Compound & Space group & Case & Functional & Remark & Work function Φ [eV] & experiment \\
\hline
anti-NiAs-type NbN(10$\bar{1}$0) surface & - & 5.2 Å film & DFT (PBE) & - & 3.55 & NbN (phase not stated): work function 3.92 eV \\
monoclinic LuVS$_{6}$ & No. 6 & 2D sheet, 1 layer & vdW-DF-cx & doubtful & 4.77 & - \\
hexagonal Re$_{3}$Co(10$\bar{1}$0) surface & No. 194 & 9.2 Å film & DFT (PBEsol) & - & 4.82 & - \\
tetragonal LaRhGe$_{3}$(100) surface & No. 107 & 6.6 Å film & DFT (r2SCAN) & - & 3.97 & - \\